First-principles data

Compound	Case	Theory	Remark	Result
amorphous gallium zinc oxide with an atomic Ga:Zn ratio of 1:5	Ga atom (bonded to 4 O; 2.98 Å from the defect) (the higher in coupling of 2 such) at interstitial H (charge -1; as H on metal; nearest metals Zn at 1.6 Å, Zn at 1.7 Å, Zn at 2.7 Å, Zn at 2.9 Å and Zn at 3.0 Å)	LAK on r2SCAN geometries	such values missed their lab check; a learned potential made the glass; usually not the lowest form at this charge; includes a lasting rearrangement of the glass	⁷¹Ga quadrupole coupling constant (C_Q) 11.4 MHz
amorphous gallium zinc oxide with an atomic Ga:Zn ratio of 1:1	Ga atom (bonded to 4 O; 3.45 Å from the defect) at an O vacancy holding one H (charge +1; as H on metal; the missing O was bonded to 1 Ga and 2 Zn; nearest metals Zn at 1.6 Å, Zn at 1.9 Å, Ga at 2.8 Å, Ga at 3.2 Å and Ga at 3.4 Å)	DFT (r2SCAN)	such values missed their lab check; a learned potential made the glass; includes a lasting rearrangement of the glass	⁷¹Ga quadrupole coupling constant (C_Q) 19.4 MHz; quadrupole asymmetry parameter η 0.23
amorphous In-Ga-Zn oxide (In:Ga:Zn = 2:3:1)	Ga atom (bonded to 5 O; 3.50 Å from the defect) at interstitial H (charge -1; as H on metal; nearest metals Ga at 1.6 Å, In at 1.9 Å, Ga at 2.9 Å, In at 3.3 Å and Ga at 3.4 Å)	LAK on r2SCAN geometries	such values missed their lab check; a learned potential made the glass; usually not the lowest form at this charge; includes a lasting rearrangement of the glass	⁷¹Ga quadrupole coupling constant (C_Q) -30.7 MHz
Ga2O3 in the amorphous phase	Ga atom (bonded to 4 O at 1.81 to 1.89 Å), defect-free, quenched sample 7	LAK on r2SCAN geometries	such values missed their lab check; a learned potential made the glass	⁷¹Ga quadrupole coupling constant (C_Q) 20.4 MHz
amorphous gallium zinc oxide with an atomic Ga:Zn ratio of 5:1	Ga atom (bonded to 4 O; 3.62 Å from the defect) at interstitial H (charge -1; as H on metal; nearest metals Ga at 1.6 Å, Ga at 1.6 Å, Ga at 2.9 Å, Ga at 3.0 Å and Ga at 3.3 Å)	LAK on r2SCAN geometries	such values missed their lab check; a learned potential made the glass; usually not the lowest form at this charge; the sign means little, as η is near 1	⁷¹Ga quadrupole coupling constant (C_Q) -18.8 MHz
amorphous In-Ga oxide (In:Ga = 1:2)	Ga atom (bonded to 5 O; 2.58 Å from the defect) at interstitial H (charge -1; as a hydroxyl; nearest metals Ga at 2.4 Å, Ga at 2.6 Å, In at 2.6 Å, Ga at 2.7 Å and In at 3.0 Å)	LAK on r2SCAN geometries	such values missed their lab check; a learned potential made the glass; metals trap two of the electrons, and in HSE06 such forms are almost never as stable as charge +1	⁷¹Ga quadrupole coupling constant (C_Q) 24.4 MHz
amorphous gallium zinc oxide with an atomic Ga:Zn ratio of 2:1	Ga atom (bonded to 5 O; 3.86 Å from the defect) at interstitial H (charge -1; as H on metal; nearest metals Zn at 1.7 Å, Ga at 1.7 Å, Ga at 3.2 Å, Ga at 3.3 Å and Ga at 3.4 Å)	LAK on r2SCAN geometries	such values missed their lab check; a learned potential made the glass; usually not the lowest form at this charge; includes a lasting rearrangement of the glass	⁷¹Ga quadrupole coupling constant (C_Q) -11.8 MHz
amorphous indium gallium oxide with an atomic In:Ga ratio of 1:5	Ga atom (bonded to 4 O; 3.39 Å from the defect) at an O vacancy holding one H (charge +1; as H on metal; the missing O was bonded to 1 In and 2 Ga; nearest metals Ga at 1.8 Å, In at 2.3 Å, Ga at 3.0 Å, Ga at 3.6 Å and Ga at 3.7 Å)	HSE06 on r2SCAN geometries	such values missed their lab check; a learned potential made the glass; includes a lasting rearrangement of the glass	⁷¹Ga quadrupole coupling constant (C_Q) -19.0 MHz
non-crystalline In–Ga–Zn oxide with [In]:[Ga]:[Zn] = 1:4:1	Ga atom (bonded to 4 O; to 5 O without the defect; 3.96 Å from the defect) at an O vacancy holding one H (charge -1; as H on metal; the missing O was bonded to 1 In and 3 Ga; nearest metals Ga at 1.8 Å, Ga at 2.0 Å, In at 2.5 Å, Ga at 2.5 Å and Ga at 3.1 Å)	LAK on r2SCAN geometries	such values missed their lab check; a learned potential made the glass; metals trap two of the electrons, and in HSE06 such forms are almost never as stable as charge +1	⁷¹Ga quadrupole coupling constant (C_Q) -17.0 MHz
amorphous In-Ga-Zn oxide (In:Ga:Zn = 1:1:4)	Ga atom (bonded to 4 O; 3.84 Å from the defect) at an O vacancy with one H 3.6 Å away (charge -1; as H on metal; the missing O was bonded to 2 In and 2 Zn; the metals nearest to the vacant site are In at 1.8 Å, In at 2.1 Å, Zn at 2.3 Å, Zn at 2.4 Å and In at 3.5 Å)	DFT (r2SCAN)	such values missed their lab check; a learned potential made the glass; it may ionize in a larger cell; metals trap two of the electrons, and in HSE06 such forms are almost never as stable as charge +1	⁷¹Ga quadrupole coupling constant (C_Q) 18.1 MHz; quadrupole asymmetry parameter η 0.51
amorphous indium gallium oxide with an atomic In:Ga ratio of 2:1	Ga atom (neighbours O at 1.81, 1.82 and 1.85 Å; H at 1.65 Å; nearest metal In at 3.21 Å; 1.65 Å from the defect) at an O vacancy holding one H (charge +1; as H on metal; the missing O was bonded to 2 In and 1 Ga; nearest metals Ga at 1.9 Å, In at 2.1 Å, In at 2.7 Å, In at 3.3 Å and In at 3.5 Å)	LAK on r2SCAN geometries	such values missed their lab check; a learned potential made the glass	⁷¹Ga quadrupole coupling constant (C_Q) 9.3 MHz; quadrupole asymmetry parameter η 0.47
amorphous indium gallium oxide with an atomic In:Ga ratio of 1:1	Ga atom (bonded to 4 O; 2.94 Å from the defect) at an O vacancy with one H 4.3 Å away (charge -1; as H on metal; the missing O was bonded to 1 In and 2 Ga; the metals nearest to the vacant site are Ga at 1.6 Å, Ga at 1.7 Å, In at 1.8 Å, Ga at 2.7 Å and Ga at 4.2 Å)	LAK on r2SCAN geometries	such values missed their lab check; a learned potential made the glass; metals trap two of the electrons, and in HSE06 such forms are almost never as stable as charge +1	⁷¹Ga quadrupole coupling constant (C_Q) 9.9 MHz
non-crystalline In–Ga–Zn oxide with [In]:[Ga]:[Zn] = 1:3:2	Ga atom (bonded to 4 O; 2.31 Å from the defect) at interstitial H (charge -1; as a hydroxyl; nearest metals Ga at 2.3 Å, Zn at 2.5 Å, Zn at 3.0 Å, In at 3.2 Å and Zn at 3.4 Å)	HSE06 on r2SCAN geometries	such values missed their lab check; a learned potential made the glass; metals trap two of the electrons, and in HSE06 such forms are almost never as stable as charge +1	⁷¹Ga quadrupole coupling constant (C_Q) 6.4 MHz
non-crystalline In–Ga–Zn oxide with [In]:[Ga]:[Zn] = 1:2:1	Ga atom (bonded to 4 O at 1.83 to 1.90 Å), defect-free, quenched sample 5	r2SCAN with semicore states	such values missed their lab check; a learned potential made the glass	⁷¹Ga quadrupole coupling constant (C_Q) 13.5 MHz
amorphous InGaZnO4 cooled from the melt at 3 K/ps	Ga atom (bonded to 5 O; 3.30 Å from the defect) at interstitial H (charge +1; as a hydroxyl; nearest metals Ga at 2.4 Å, Zn at 2.5 Å, In at 2.9 Å, Zn at 3.0 Å and Ga at 3.3 Å)	HSE06 on r2SCAN geometries	such values missed their lab check; a learned potential made the glass	⁷¹Ga quadrupole coupling constant (C_Q) 17.9 MHz
amorphous gallium zinc oxide with an atomic Ga:Zn ratio of 1:2	Ga atom (bonded to 5 O at 1.86 to 2.13 Å), defect-free, quenched sample 4	r2SCAN with semicore states	such values missed their lab check; a learned potential made the glass	⁷¹Ga quadrupole coupling constant (C_Q) -11.3 MHz